Simulation summary

Calculations on Pd2Pt2STe7 (Cm) (two solute atoms near each other) with DFT (PBEsol) yield a shortest distance between the two S atoms of 3.186 Å.